Simulation summary

Hf-site La neighboring Hf-site Y in monoclinic HfO₂ in No. 14 (charge -1, spin 1/2, about C1 symmetry, nucleus: Hf with 7 O at 2.04 to 2.22 Å, 3.0 Å from the atom with the most spin) was studied in HSE06 (remark: this charge is never the stable one; the isotropic part lacks core polarization), where its isotropic hyperfine coupling constant of ¹⁷⁷Hf equals -6.62 MHz and its ¹⁷⁷Hf anisotropic hyperfine parameter b (A∥ = a + 2b) equals -0.35 MHz. Zr-site Al neighboring Zr-site La in ordered Hf₀.₅Zr₀.₅O₂ in No. 7 (polar orthorhombic phase, Hf and Zr in alternate (001) planes, charge -1, spin 1/2, about C1 symmetry, nucleus: Hf with 7 O at 2.05 to 2.30 Å, 2.14 Å from the atom with the most spin) was studied in DD-PBE0 on HSE06 geometries (remark: this charge is never the stable one; the isotropic part lacks core polarization), where its isotropic hyperfine coupling constant of ¹⁷⁷Hf equals 6.85 MHz and its ¹⁷⁷Hf anisotropic hyperfine parameter b (A∥ = a + 2b) equals 3.16 MHz.